Relaxed structures from a DFT study of Hf on Ge's site in Ge4SeS3 (P-1)

They can include metastable forms and reference structures, such as a clean host or a free molecule. Learned potentials proposed many of the starting structures, and made any amorphous part.

A periodic cell (Ge31HfS24Se8, charge +2), relaxed in r2SCAN+rVV10 with forces of up to 0.15 eV/Å left:
64
Lattice="2.3529 -11.3034 -0.0003 -11.5463 -0.0593 -0.0006 -3.515 2.8268 -10.6645" pbc="T T T"
Ge -1.215 -7.434 -9.63
Ge -10.328 -4.512 -9.517
Ge -6.883 -7.373 -9.387
Ge -7.986 -1.758 -9.44
Ge -5.72 0.992 -9.388
Ge -2.187 -1.82 -9.31
Ge -11.482 1.026 -9.329
S -12.723 -5.011 -9.197
Ge -4.492 -4.656 -9.211
S -3.526 -7.885 -9.134
S -9.272 -7.827 -9.085
S -10.38 -2.129 -9.125
S -8.09 0.641 -9.064
S -4.544 -2.255 -9.005
S -13.86 0.548 -8.989
S -6.92 -4.973 -8.889
Se -0.679 -7.659 -7.018
S -10.064 -4.95 -7.047
S -10.945 0.638 -6.98
S -5.183 0.61 -7
Se -6.368 -7.782 -6.913
S -3.717 -5.138 -6.891
Se -7.511 -2.107 -6.91
Ge -9.692 -7.38 -6.772
Hf -1.187 -4.954 -6.763
Se -1.59 -2.319 -6.827
Ge -3.836 -7.565 -6.718
Ge -10.668 -1.746 -6.719
Ge -8.568 1.007 -6.679
Ge -2.857 0.977 -6.651
Ge -4.997 -1.789 -6.648
Ge -7.508 -4.573 -6.548
Ge -9.873 -9.553 -3.963
Ge -4.159 -9.505 -3.994
Ge -5.348 -3.875 -3.978
Ge -8.868 -1.091 -3.989
Ge -3.11 -1.061 -3.953
Ge -7.679 -6.801 -3.938
Ge -1.88 -6.703 -3.948
Ge -11.127 -3.915 -3.949
Se -6.344 -0.734 -3.759
S -7.508 -9.197 -3.654
S -1.776 -9.079 -3.726
Se -10.915 -6.43 -3.742
Se -5.17 -6.395 -3.747
S -8.789 -3.514 -3.711
S -2.996 -3.457 -3.658
Se -12.122 -0.784 -3.742
S -4.595 -9.172 -1.605
S 1.148 -9.144 -1.59
S -8.078 -6.345 -1.56
S -2.306 -6.285 -1.63
S -5.855 -3.512 -1.633
S -0.065 -3.475 -1.629
S -9.246 -0.712 -1.6
S -3.507 -0.624 -1.607
Ge -6.974 -9.598 -1.313
Ge -1.268 -9.508 -1.331
Ge -10.466 -6.781 -1.255
Ge -4.673 -6.756 -1.278
Ge -8.229 -3.907 -1.317
Ge -2.464 -3.855 -1.316
Ge -11.614 -1.118 -1.281
Ge -5.887 -1.083 -1.262

A periodic cell (Ge31HfS24Se8), relaxed in r2SCAN+rVV10 with forces of up to 0.15 eV/Å left:
64
Lattice="2.3529 -11.3034 -0.0003 -11.5463 -0.0593 -0.0006 -3.515 2.8268 -10.6645" pbc="T T T"
Ge -1.19 -7.379 -9.64
Ge -6.86 -7.386 -9.393
Ge -10.361 -4.599 -9.429
Ge -7.986 -1.783 -9.426
Ge -11.481 1.017 -9.358
Ge -5.705 1.012 -9.415
Ge -4.509 -4.69 -9.253
Ge -13.713 -1.884 -9.329
S -3.498 -7.879 -9.154
S -9.247 -7.856 -9.073
S -12.735 -5.01 -9.087
S -4.539 -2.271 -9.055
S -10.372 -2.188 -9.1
S -8.087 0.635 -9.079
S -13.854 0.547 -8.998
S -6.921 -4.99 -8.918
Se -0.655 -7.66 -7.018
S -10.068 -5.009 -6.989
S -10.945 0.614 -7.009
S -5.184 0.601 -7.026
Se -6.38 -7.788 -6.916
S -3.789 -5.186 -6.875
Se -7.509 -2.13 -6.901
Se -1.644 -2.322 -6.822
Ge -3.806 -7.578 -6.703
Ge -9.65 -7.43 -6.727
Ge -10.716 -1.778 -6.708
Ge -4.984 -1.801 -6.696
Ge -8.575 0.998 -6.693
Hf -1.311 -5.003 -6.553
Ge -2.859 1.017 -6.639
Ge -7.522 -4.61 -6.515
Ge -9.91 -9.52 -3.983
Ge -4.157 -9.44 -4.011
Ge -1.767 -6.575 -4.027
Ge -11.175 -3.93 -4.018
Ge -5.378 -3.859 -4.007
Ge -8.862 -1.124 -3.996
Ge -3.105 -1.042 -4
Ge -7.695 -6.756 -3.947
S -1.771 -8.974 -3.777
Se -5.138 -6.383 -3.752
Se -12.116 -0.782 -3.797
Se -6.34 -0.699 -3.789
S -7.527 -9.175 -3.697
Se -10.781 -6.451 -3.728
S -8.727 -3.545 -3.738
S -2.992 -3.449 -3.716
S -2.295 -6.268 -1.708
S -5.833 -3.51 -1.652
S -0.091 -3.52 -1.682
S -4.591 -9.165 -1.621
S 1.148 -9.131 -1.58
S -9.256 -0.715 -1.618
S -3.492 -0.604 -1.643
S -8.026 -6.363 -1.544
Ge -6.996 -9.58 -1.356
Ge -1.276 -9.459 -1.362
Ge -8.228 -3.929 -1.358
Ge -2.493 -3.851 -1.375
Ge -4.671 -6.737 -1.285
Ge -11.641 -1.145 -1.329
Ge -5.868 -1.075 -1.306
Ge -10.434 -6.746 -1.223

A periodic cell (Ge31HfS24Se8, charge +1, atomic moments summing to 0.5 μB), relaxed in r2SCAN+rVV10 with forces of up to 0.14 eV/Å left:
64
Lattice="2.3529 -11.3034 -0.0003 -11.5463 -0.0593 -0.0006 -3.515 2.8268 -10.6645" pbc="T T T"
Ge -1.213 -7.401 -9.693
Ge -10.356 -4.545 -9.496
Ge -6.855 -7.387 -9.381
Ge -7.981 -1.777 -9.429
Ge -5.704 0.989 -9.392
Ge -13.709 -1.878 -9.328
Ge -11.473 1.025 -9.339
Ge -4.483 -4.677 -9.221
S -3.51 -7.895 -9.15
S -9.243 -7.839 -9.079
S -12.733 -5.011 -9.15
S -10.374 -2.152 -9.113
S -8.08 0.628 -9.065
S -4.527 -2.272 -9.021
S -13.851 0.551 -8.994
S -6.909 -4.987 -8.902
Se -0.652 -7.667 -7.053
S -10.059 -4.976 -7.03
S -10.94 0.627 -6.992
S -5.173 0.597 -7.007
Se -6.355 -7.793 -6.908
S -3.746 -5.169 -6.881
Se -7.5 -2.123 -6.901
Ge -9.674 -7.396 -6.756
Se -1.612 -2.335 -6.832
Ge -3.804 -7.578 -6.721
Hf -1.223 -4.999 -6.67
Ge -10.696 -1.766 -6.715
Ge -4.977 -1.802 -6.664
Ge -8.567 0.995 -6.681
Ge -2.845 0.999 -6.653
Ge -7.504 -4.596 -6.547
Ge -9.895 -9.543 -3.96
Ge -4.163 -9.483 -3.997
Ge -1.83 -6.654 -3.974
Ge -11.14 -3.889 -3.965
Ge -5.352 -3.868 -3.974
Ge -8.864 -1.107 -3.98
Ge -3.103 -1.063 -3.969
Ge -7.691 -6.781 -3.929
Se -12.116 -0.785 -3.766
Se -6.341 -0.723 -3.76
S -7.524 -9.188 -3.663
S -1.777 -9.038 -3.746
Se -10.865 -6.422 -3.727
Se -5.162 -6.392 -3.736
S -8.755 -3.528 -3.707
S -2.988 -3.457 -3.662
S -4.595 -9.174 -1.608
S 1.14 -9.132 -1.574
S -2.302 -6.286 -1.646
S -5.836 -3.513 -1.628
S -0.069 -3.503 -1.625
S -9.253 -0.711 -1.598
S -3.496 -0.609 -1.62
S -8.064 -6.346 -1.539
Ge -6.986 -9.591 -1.324
Ge -1.281 -9.482 -1.34
Ge -4.67 -6.753 -1.271
Ge -8.228 -3.909 -1.321
Ge -2.471 -3.86 -1.321
Ge -11.632 -1.133 -1.297
Ge -5.87 -1.082 -1.27
Ge -10.461 -6.747 -1.226

A periodic cell (Ge31HfS24Se8, charge +2), relaxed in r2SCAN+rVV10 with forces of up to 0.16 eV/Å left:
64
Lattice="2.3529 -11.3034 -0.0003 -11.5463 -0.0593 -0.0006 -3.515 2.8268 -10.6645" pbc="T T T"
Hf -12.329 -7.66 -9.668
Ge -6.996 -7.3 -9.594
Ge -2.411 -1.629 -9.578
Ge -4.561 -4.569 -9.46
Ge -8.022 -1.772 -9.416
Ge -10.127 -4.592 -9.332
Ge -5.695 0.885 -9.328
Ge -11.602 1.099 -9.34
S -3.265 -7.981 -9.197
S -12.506 -5.166 -9.198
S -9.545 -7.785 -9.084
S -6.944 -4.95 -9.089
S -10.386 -2.193 -9.1
S -4.698 -2.166 -9.094
S -8.105 0.631 -9.085
S -14.034 0.894 -9.07
Se -6.385 -7.766 -7.114
S -3.927 -5.051 -7.131
Se -1.806 -2.063 -7.094
Se -0.69 -7.675 -6.958
S -11.016 0.666 -7.027
S -9.751 -4.999 -6.948
Se -7.528 -2.151 -6.909
S -5.226 0.626 -6.941
Ge -3.82 -7.44 -6.838
Ge -1.588 -4.615 -6.824
Ge -10.858 -1.744 -6.767
Ge -8.63 1.043 -6.753
Ge -7.357 -4.673 -6.669
Ge -5.014 -1.784 -6.67
Ge -9.718 -7.381 -6.643
Ge -2.891 1.092 -6.634
Ge -8.758 -1.22 -4.128
Ge -5.297 -3.892 -4.004
Ge -3.099 -1.106 -3.973
Ge -4.085 -9.541 -3.903
Ge -7.689 -6.753 -3.926
Ge -11.06 -3.95 -3.926
Ge -9.936 -9.517 -3.807
Ge -1.907 -6.761 -3.833
Se -5.169 -6.416 -3.778
S -8.681 -3.605 -3.675
S -2.924 -3.503 -3.699
Se -6.28 -0.765 -3.738
Se -12.114 -0.744 -3.703
S -7.552 -9.179 -3.596
S -1.744 -9.147 -3.463
Se -10.947 -6.448 -3.54
S -9.181 -0.764 -1.696
S -5.753 -3.567 -1.614
S -3.44 -0.752 -1.585
S -4.705 -9.182 -1.519
S -7.997 -6.367 -1.547
S -2.351 -6.282 -1.521
S -0.033 -3.396 -1.525
Ge -7.005 -9.702 -1.36
S 1.264 -9.226 -1.36
Ge -4.749 -6.691 -1.255
Ge -8.136 -3.936 -1.304
Ge -2.487 -3.839 -1.311
Ge -11.518 -1.106 -1.325
Ge -5.83 -1.173 -1.246
Ge -1.176 -9.698 -1.107
Ge -10.312 -6.815 -1.039

A periodic cell (Ge31HfS24Se8), relaxed in r2SCAN+rVV10 with forces of up to 0.18 eV/Å left:
64
Lattice="2.3529 -11.3034 -0.0003 -11.5463 -0.0593 -0.0006 -3.515 2.8268 -10.6645" pbc="T T T"
Hf -12.422 -7.608 -9.736
Ge -7.007 -7.34 -9.625
Ge -2.406 -1.598 -9.603
Ge -10.17 -4.597 -9.368
Ge -4.53 -4.578 -9.439
Ge -8.025 -1.759 -9.442
Ge -5.69 0.943 -9.364
Ge -11.599 1.071 -9.399
S -3.332 -7.97 -9.178
S -9.623 -7.823 -9.167
S -12.521 -5.122 -9.194
S -6.916 -4.969 -9.11
S -10.385 -2.185 -9.101
S -4.683 -2.175 -9.105
S -8.129 0.637 -9.109
S -14.047 0.916 -9.116
Se -6.385 -7.79 -7.088
S -3.93 -5.044 -7.099
Se -1.799 -2.051 -7.077
S -11.001 0.651 -7.053
Se -0.724 -7.669 -6.951
S -9.735 -5.04 -6.988
S -5.197 0.622 -6.953
Se -7.517 -2.16 -6.936
Ge -3.842 -7.454 -6.811
Ge -1.582 -4.592 -6.813
Ge -10.844 -1.75 -6.765
Ge -8.623 1.018 -6.756
Ge -9.733 -7.438 -6.742
Ge -7.356 -4.697 -6.707
Ge -5.001 -1.775 -6.667
Ge -2.863 1.104 -6.676
Ge -8.721 -1.21 -4.118
Ge -5.279 -3.88 -3.969
Ge -4.07 -9.55 -3.903
Ge -7.663 -6.804 -3.9
Ge -11.041 -3.919 -3.912
Ge -3.042 -1.078 -3.95
Ge -9.913 -9.533 -3.781
Ge -1.891 -6.782 -3.831
Se -5.152 -6.425 -3.743
S -8.65 -3.62 -3.711
S -2.9 -3.489 -3.68
Se -6.222 -0.775 -3.75
S -7.533 -9.226 -3.551
Se -10.934 -6.435 -3.582
Se -12.032 -0.741 -3.647
S -1.716 -9.168 -3.465
S -9.07 -0.851 -1.705
S -5.757 -3.553 -1.594
S -3.407 -0.745 -1.569
S -4.668 -9.224 -1.511
S -8.01 -6.376 -1.54
S -2.325 -6.294 -1.509
S 0.011 -3.401 -1.51
Ge -7.053 -9.822 -1.291
S 1.256 -9.227 -1.334
Ge -8.161 -3.914 -1.328
Ge -2.436 -3.834 -1.289
Ge -4.718 -6.758 -1.223
Ge -5.838 -1.144 -1.22
Ge -11.461 -1.042 -1.241
Ge -1.225 -9.694 -1.088
Ge -10.345 -6.792 -1.074

A periodic cell (Ge31HfS24Se8, charge +1, atomic moments summing to 0.6 μB), relaxed in r2SCAN+rVV10 with forces of up to 0.19 eV/Å left:
64
Lattice="2.3529 -11.3034 -0.0003 -11.5463 -0.0593 -0.0006 -3.515 2.8268 -10.6645" pbc="T T T"
Hf -12.429 -7.591 -9.755
Ge -6.997 -7.319 -9.557
Ge -2.396 -1.627 -9.559
Ge -10.193 -4.587 -9.354
Ge -4.542 -4.59 -9.426
Ge -8.04 -1.759 -9.424
Ge -5.721 0.945 -9.353
Ge -11.598 1.093 -9.366
S -3.328 -7.972 -9.186
S -12.536 -5.106 -9.202
S -9.523 -7.805 -9.099
S -6.933 -4.959 -9.09
S -10.391 -2.178 -9.095
S -4.681 -2.184 -9.096
S -8.128 0.634 -9.087
S -14.018 0.89 -9.097
Se -6.417 -7.78 -7.064
S -3.935 -5.042 -7.098
Se -1.808 -2.059 -7.067
Se -0.699 -7.68 -7
S -9.752 -5.001 -6.971
S -5.215 0.626 -6.967
S -11.022 0.666 -7.026
Se -7.523 -2.156 -6.928
Ge -3.848 -7.441 -6.833
Ge -1.586 -4.609 -6.829
Ge -10.858 -1.739 -6.764
Ge -9.727 -7.394 -6.676
Ge -7.37 -4.681 -6.683
Ge -5.013 -1.776 -6.68
Ge -8.644 1.028 -6.746
Ge -2.876 1.1 -6.666
Ge -8.744 -1.221 -4.128
Ge -5.29 -3.89 -3.996
Ge -3.07 -1.096 -3.957
Ge -4.092 -9.543 -3.903
Ge -7.677 -6.788 -3.919
Ge -11.052 -3.932 -3.92
Ge -9.906 -9.537 -3.799
Ge -1.896 -6.763 -3.848
Se -5.157 -6.419 -3.763
Se -6.259 -0.768 -3.752
S -8.669 -3.614 -3.69
S -2.915 -3.499 -3.683
Se -12.088 -0.746 -3.67
S -7.537 -9.205 -3.568
Se -10.937 -6.438 -3.563
S -1.745 -9.151 -3.482
S -9.126 -0.802 -1.727
S -5.762 -3.559 -1.61
S -3.436 -0.733 -1.575
S -4.695 -9.204 -1.51
S -8.004 -6.365 -1.548
S -2.333 -6.291 -1.524
S -0.012 -3.4 -1.511
Ge -7.021 -9.766 -1.303
S 1.241 -9.216 -1.345
Ge -8.148 -3.928 -1.31
Ge -2.458 -3.845 -1.293
Ge -11.46 -1.082 -1.271
Ge -4.729 -6.724 -1.238
Ge -5.834 -1.16 -1.244
Ge -1.201 -9.673 -1.113
Ge -10.325 -6.799 -1.054

A periodic cell (Ge31HfS24Se8, charge +2), relaxed in r2SCAN+rVV10 with forces of up to 0.18 eV/Å left:
64
Lattice="2.3529 -11.3034 -0.0003 -11.5463 -0.0593 -0.0006 -3.515 2.8268 -10.6645" pbc="T T T"
Ge -1.145 -7.252 -9.626
Ge -5.816 1.067 -9.551
Ge -6.847 -7.307 -9.358
Ge -10.32 -4.57 -9.36
Ge -13.731 -1.875 -9.417
Ge -8.088 -1.765 -9.442
Ge -11.411 0.971 -9.376
S -3.546 -7.758 -9.302
Ge -4.662 -4.639 -9.311
S -9.142 -7.84 -9.166
S -4.616 -2.283 -9.16
S -12.727 -4.959 -9.085
S -10.455 -2.168 -9.074
S -13.822 0.572 -9.145
S -8.155 0.665 -9.112
S -7.005 -4.945 -8.955
S -5.181 0.664 -7.198
Se -0.603 -7.78 -7.126
S -4.014 -5.035 -7.073
Se -6.342 -7.787 -6.977
S -9.866 -5 -7
S -10.952 0.637 -6.995
Ge -3.823 -7.436 -6.859
Se -7.568 -2.081 -6.94
Se -1.782 -2.114 -6.893
Ge -9.67 -7.41 -6.766
Ge -5.053 -1.713 -6.772
Ge -2.81 1.012 -6.828
Ge -1.619 -4.637 -6.711
Ge -10.814 -1.763 -6.691
Ge -8.573 0.967 -6.729
Ge -7.522 -4.587 -6.543
Ge -3.996 -9.58 -4.031
Ge -1.805 -6.865 -4.026
Ge -11.11 -3.863 -4.001
Ge -8.898 -1.097 -3.995
Ge -7.646 -6.831 -3.891
Ge -5.237 -3.912 -3.931
Ge -3.097 -1.129 -3.853
Ge -9.929 -9.518 -3.83
Se -10.886 -6.399 -3.819
Se -6.364 -0.785 -3.803
Se -5.115 -6.445 -3.732
S -8.731 -3.502 -3.706
S -1.62 -9.262 -3.61
Se -12.172 -0.728 -3.618
S -7.532 -9.202 -3.471
S -2.882 -3.542 -3.513
S -4.287 -9.254 -1.605
S -2.14 -6.609 -1.591
S -8.069 -6.318 -1.567
S -5.818 -3.544 -1.601
S 0.042 -3.517 -1.58
S -9.219 -0.751 -1.569
S 0.982 -8.995 -1.469
S -3.646 -0.567 -1.479
Ge -4.555 -6.841 -1.286
Ge -10.463 -6.609 -1.29
Ge -8.2 -3.906 -1.334
Ge -6.017 -1.151 -1.287
Ge -2.271 -4.012 -1.171
Ge -6.871 -9.703 -1.134
Hf -1.506 -9.385 -1.056
Ge -11.583 -1.172 -1.144

A periodic cell (Ge31HfS24Se8, charge +1, atomic moments summing to 0.6 μB), relaxed in r2SCAN+rVV10 with forces of up to 0.21 eV/Å left:
64
Lattice="2.3529 -11.3034 -0.0003 -11.5463 -0.0593 -0.0006 -3.515 2.8268 -10.6645" pbc="T T T"
Ge -12.665 -7.324 -9.628
Ge -5.816 1.053 -9.536
Ge -6.84 -7.25 -9.41
Ge -4.707 -4.665 -9.372
Ge -10.321 -4.582 -9.361
Ge -8.079 -1.773 -9.432
Ge -2.223 -1.795 -9.435
Ge -11.437 1 -9.389
S -3.525 -7.766 -9.321
S -9.16 -7.826 -9.169
S -4.642 -2.28 -9.166
S -12.739 -4.967 -9.093
S -10.449 -2.178 -9.077
S -13.849 0.592 -9.138
S -8.159 0.665 -9.104
S -7.05 -4.914 -8.935
S -5.191 0.66 -7.172
Se -0.615 -7.777 -7.111
S -4.046 -5.03 -7.109
Se -6.364 -7.769 -6.995
S -9.883 -4.987 -6.987
S -10.966 0.652 -7.004
Ge -3.862 -7.414 -6.867
Se -7.582 -2.075 -6.921
Se -1.793 -2.115 -6.91
Ge -9.676 -7.399 -6.771
Ge -5.062 -1.727 -6.773
Ge -2.821 1.014 -6.809
Ge -1.651 -4.643 -6.723
Ge -10.825 -1.751 -6.7
Ge -8.586 1 -6.725
Ge -7.532 -4.587 -6.542
Ge -3.999 -9.551 -3.982
Ge -1.82 -6.868 -3.993
Ge -11.112 -3.863 -3.992
Ge -8.889 -1.093 -3.972
Ge -7.627 -6.819 -3.898
Ge -5.255 -3.914 -3.936
Ge -9.906 -9.508 -3.832
Se -10.897 -6.391 -3.784
Ge -3.113 -1.132 -3.842
Se -6.372 -0.767 -3.764
Se -5.111 -6.437 -3.73
S -8.74 -3.501 -3.679
S -1.624 -9.249 -3.555
Se -12.175 -0.726 -3.65
S -7.495 -9.198 -3.524
S -2.894 -3.55 -3.55
S -4.298 -9.229 -1.567
S -2.164 -6.571 -1.57
S -8.052 -6.319 -1.567
S -5.812 -3.562 -1.603
S 0.017 -3.5 -1.578
S -9.24 -0.736 -1.563
S 1.045 -9.011 -1.471
S -3.619 -0.637 -1.464
Ge -10.434 -6.678 -1.259
Ge -8.18 -3.92 -1.317
Ge -5.949 -1.162 -1.254
Ge -6.878 -9.68 -1.167
Ge -4.557 -6.831 -1.249
Ge -2.299 -4.004 -1.199
Ge -11.613 -1.154 -1.185
Hf -1.414 -9.458 -0.948

A periodic cell (Ge31HfS24Se8, charge +2), relaxed in r2SCAN+rVV10 with forces of up to 0.18 eV/Å left:
64
Lattice="2.3529 -11.3034 -0.0003 -11.5463 -0.0593 -0.0006 -3.515 2.8268 -10.6645" pbc="T T T"
Ge -1.103 -7.31 -9.529
Ge -5.77 1.041 -9.462
Ge -6.827 -7.31 -9.361
Ge -13.735 -1.873 -9.41
Ge -8.079 -1.762 -9.428
Ge -11.41 0.977 -9.367
Ge -4.646 -4.66 -9.314
Ge -10.312 -4.578 -9.348
S -3.477 -7.814 -9.189
S -9.132 -7.842 -9.15
S -12.717 -4.993 -9.075
S -4.61 -2.297 -9.146
S -10.447 -2.173 -9.062
S -13.825 0.575 -9.132
S -8.131 0.67 -9.087
S -6.993 -4.947 -8.955
Se -0.554 -7.791 -7.054
S -4.001 -5.052 -7.066
S -5.156 0.624 -7.131
Se -6.322 -7.788 -6.97
S -9.85 -5.005 -6.989
S -10.954 0.639 -6.985
Se -7.562 -2.089 -6.928
Se -1.78 -2.116 -6.886
Ge -3.805 -7.451 -6.788
Ge -2.775 0.986 -6.804
Ge -9.614 -7.408 -6.746
Ge -1.616 -4.638 -6.711
Ge -10.811 -1.762 -6.681
Ge -5.041 -1.766 -6.747
Ge -8.577 0.973 -6.713
Ge -7.504 -4.594 -6.553
Ge -4.052 -9.572 -4.037
Ge -1.808 -6.81 -4.036
Ge -11.107 -3.859 -3.987
Ge -8.91 -1.096 -3.978
Ge -7.65 -6.821 -3.888
Ge -5.243 -3.897 -3.918
Ge -9.949 -9.515 -3.828
Se -10.882 -6.39 -3.803
Ge -3.105 -1.115 -3.843
Se -6.382 -0.773 -3.788
S -1.663 -9.224 -3.679
Se -5.116 -6.431 -3.721
S -8.732 -3.497 -3.685
Se -12.179 -0.724 -3.615
S -7.556 -9.195 -3.466
S -2.889 -3.522 -3.495
S -4.326 -9.238 -1.612
S -2.152 -6.601 -1.594
S -8.069 -6.315 -1.559
S -5.816 -3.526 -1.587
S 0.039 -3.506 -1.566
S -9.233 -0.742 -1.557
S 0.94 -8.997 -1.478
S -3.655 -0.511 -1.483
Ge -4.567 -6.825 -1.276
Ge -10.462 -6.607 -1.272
Ge -8.198 -3.897 -1.315
Ge -6.013 -1.127 -1.272
Hf -1.564 -9.318 -1.164
Ge -2.27 -3.987 -1.152
Ge -6.9 -9.695 -1.128
Ge -11.598 -1.159 -1.134

A periodic cell (Ge31HfS24Se8), relaxed in r2SCAN+rVV10 with forces of up to 0.16 eV/Å left:
64
Lattice="2.3529 -11.3034 -0.0003 -11.5463 -0.0593 -0.0006 -3.515 2.8268 -10.6645" pbc="T T T"
Ge -12.616 -7.298 -9.732
Ge -2.245 -1.816 -9.455
Ge -5.784 1.052 -9.522
S -3.582 -7.768 -9.357
Ge -6.791 -7.224 -9.407
Ge -4.701 -4.686 -9.417
Ge -10.327 -4.616 -9.392
Ge -8.059 -1.8 -9.428
Ge -11.459 1.02 -9.427
S -9.198 -7.815 -9.2
S -4.661 -2.262 -9.177
S -13.858 0.572 -9.166
S -12.765 -4.962 -9.119
S -10.443 -2.198 -9.106
S -8.14 0.654 -9.121
S -7.092 -4.891 -8.97
Se -0.625 -7.759 -7.176
S -5.189 0.655 -7.153
S -4.103 -5.053 -7.143
Se -6.382 -7.762 -6.998
S -9.914 -5.012 -7.008
S -10.969 0.633 -7.046
Ge -3.859 -7.437 -6.906
Se -7.594 -2.079 -6.914
Se -1.805 -2.136 -6.928
Ge -9.692 -7.419 -6.782
Ge -1.691 -4.682 -6.757
Ge -5.065 -1.743 -6.792
Ge -8.602 0.992 -6.754
Ge -2.818 1.04 -6.835
Ge -10.83 -1.78 -6.736
Ge -7.551 -4.612 -6.579
Ge -1.79 -6.885 -4.015
Ge -11.089 -3.874 -4.021
Ge -5.266 -3.946 -3.953
Ge -9.899 -9.489 -3.866
Ge -3.912 -9.529 -3.868
Ge -7.645 -6.845 -3.897
Ge -3.086 -1.159 -3.931
Ge -8.884 -1.061 -3.936
Se -10.879 -6.402 -3.818
Se -5.113 -6.472 -3.71
S -8.724 -3.487 -3.68
Se -6.358 -0.756 -3.75
Se -12.164 -0.73 -3.682
S -1.521 -9.267 -3.572
S -2.893 -3.562 -3.605
S -7.549 -9.192 -3.462
S -2.12 -6.468 -1.598
S -8.049 -6.336 -1.554
S -5.809 -3.588 -1.613
S 0.023 -3.509 -1.606
S -4.018 -9.207 -1.452
S 1.073 -9.012 -1.479
S -9.256 -0.745 -1.532
S -3.605 -0.688 -1.508
Ge -10.45 -6.667 -1.26
Ge -8.191 -3.938 -1.313
Ge -4.512 -6.829 -1.235
Ge -2.306 -3.998 -1.237
Ge -11.616 -1.175 -1.204
Ge -5.962 -1.19 -1.249
Ge -6.85 -9.684 -0.992
Hf -1.375 -9.553 -0.957

A periodic cell (Ge31HfS24Se8), relaxed in r2SCAN+rVV10 with forces of up to 0.17 eV/Å left:
64
Lattice="2.3529 -11.3034 -0.0003 -11.5463 -0.0593 -0.0006 -3.515 2.8268 -10.6645" pbc="T T T"
Ge -12.575 -7.403 -9.49
Ge -6.793 -7.172 -9.493
Ge -5.818 1.038 -9.548
Ge -4.66 -4.745 -9.412
Ge -8.062 -1.78 -9.412
Ge -2.227 -1.81 -9.427
Ge -11.474 1.091 -9.399
S -3.494 -7.777 -9.302
Ge -10.266 -4.624 -9.335
S -4.636 -2.3 -9.175
S -9.256 -7.781 -9.134
S -12.704 -5.024 -9.068
S -10.433 -2.2 -9.078
S -13.864 0.584 -9.12
S -8.166 0.674 -9.113
S -7.088 -4.864 -8.961
S -5.209 0.639 -7.173
S -4.069 -5.052 -7.131
Se -0.654 -7.786 -6.977
Se -6.373 -7.729 -7.048
S -10.975 0.649 -7.028
S -9.9 -5.002 -6.948
Se -7.577 -2.07 -6.903
Se -1.787 -2.136 -6.907
Ge -3.869 -7.424 -6.84
Ge -5.064 -1.742 -6.785
Ge -2.847 0.986 -6.79
Ge -9.675 -7.423 -6.744
Ge -1.65 -4.671 -6.721
Ge -10.818 -1.764 -6.716
Ge -8.605 1.039 -6.748
Ge -7.531 -4.606 -6.574
Ge -4.015 -9.55 -3.952
Ge -11.107 -3.895 -3.971
Ge -9.901 -9.517 -3.902
Ge -1.809 -6.925 -3.917
Ge -7.627 -6.763 -3.92
Ge -5.213 -3.875 -3.934
Ge -8.884 -1.098 -3.948
Ge -3.092 -1.172 -3.824
Se -10.887 -6.415 -3.747
Se -5.097 -6.401 -3.735
S -8.727 -3.503 -3.66
Se -6.366 -0.752 -3.736
Se -12.153 -0.749 -3.661
S -7.523 -9.163 -3.611
S -1.642 -9.308 -3.478
S -2.867 -3.562 -3.48
S -4.518 -9.214 -1.577
S -7.97 -6.321 -1.552
S -5.788 -3.531 -1.595
S -9.235 -0.714 -1.557
S 1.171 -9.011 -1.501
S -2.135 -6.753 -1.481
S 0.054 -3.51 -1.541
S -3.576 -0.633 -1.436
Ge -8.153 -3.923 -1.293
Ge -6.939 -9.611 -1.219
Ge -4.585 -6.809 -1.242
Ge -10.38 -6.695 -1.209
Ge -11.6 -1.156 -1.179
Ge -5.933 -1.135 -1.212
Ge -2.229 -4.095 -1.078
Hf -1.196 -9.434 -0.886

A periodic cell (Ge31HfS24Se8, charge +1, atomic moments summing to 0.6 μB), relaxed in r2SCAN+rVV10 with forces of up to 0.14 eV/Å left:
64
Lattice="2.3529 -11.3034 -0.0003 -11.5463 -0.0593 -0.0006 -3.515 2.8268 -10.6645" pbc="T T T"
Ge -5.833 1.049 -9.563
Ge -12.63 -7.384 -9.521
Ge -6.855 -7.245 -9.424
Ge -13.742 -1.874 -9.421
Ge -8.074 -1.768 -9.421
Ge -11.445 1.029 -9.39
S -3.521 -7.774 -9.296
Ge -4.677 -4.676 -9.349
Ge -10.29 -4.602 -9.339
S -4.618 -2.293 -9.159
S -9.198 -7.809 -9.144
S -12.7 -5.008 -9.069
S -10.439 -2.191 -9.07
S -13.842 0.574 -9.125
S -8.169 0.671 -9.1
S -7.036 -4.907 -8.928
S -5.194 0.656 -7.191
S -4.032 -5.038 -7.091
Se -6.368 -7.753 -7.003
Se -0.613 -7.793 -7.015
S -9.869 -5.003 -6.963
S -10.967 0.642 -7.01
Se -7.565 -2.065 -6.913
Se -1.776 -2.13 -6.897
Ge -3.861 -7.424 -6.836
Ge -5.056 -1.714 -6.762
Ge -2.829 0.985 -6.797
Ge -9.653 -7.416 -6.742
Ge -1.624 -4.653 -6.71
Ge -10.81 -1.761 -6.698
Ge -8.593 1.009 -6.723
Ge -7.517 -4.579 -6.537
Ge -4.022 -9.561 -3.995
Ge -11.106 -3.89 -3.969
Ge -8.891 -1.097 -3.957
Ge -9.921 -9.535 -3.876
Ge -1.808 -6.916 -3.947
Ge -7.633 -6.774 -3.915
Ge -5.212 -3.886 -3.918
Se -10.883 -6.416 -3.762
Ge -3.095 -1.164 -3.816
Se -6.37 -0.763 -3.753
Se -5.102 -6.411 -3.73
S -8.728 -3.501 -3.671
S -7.53 -9.173 -3.594
Se -12.159 -0.755 -3.646
S -1.655 -9.295 -3.498
S -2.862 -3.566 -3.476
S -4.511 -9.227 -1.615
S -8.002 -6.314 -1.563
S -5.8 -3.534 -1.587
S -9.234 -0.717 -1.562
S 1.124 -9.006 -1.488
S -2.14 -6.715 -1.516
S 0.057 -3.516 -1.549
S -3.593 -0.636 -1.44
Ge -4.579 -6.831 -1.256
Ge -8.167 -3.911 -1.308
Ge -6.936 -9.622 -1.238
Ge -10.387 -6.669 -1.244
Ge -11.594 -1.16 -1.168
Ge -5.95 -1.137 -1.238
Ge -2.238 -4.068 -1.11
Hf -1.269 -9.426 -0.921
